Calculated properties

ωB97M-V//ωB97X-D3(BJ) gives gaseous Fe(NO)2 (name: dinitrosyliron) (remark: spin-contaminated) a cation energy change on optimisation from the neutral molecule's geometry of -0.47 eV and a ΔE$_{relax}$ (anion, neutral geometry → anion geometry) of -0.05 eV. HISS + one-dimensional multiphonon theory with HSE06 coupling predicts that interstitial H in zinc-blende AlAs [F-43m] (net spin 1 μB at charge 0 and 0 μB at charge -1) (remark: one charge is never the lowest (negative U); from an extrapolated curve; other routes probably dominate; such values missed their lab check badly, and real capture can be far faster) has a direct MPE hole capture cross section at room temperature (initial charge -1) of 2e-17 cm².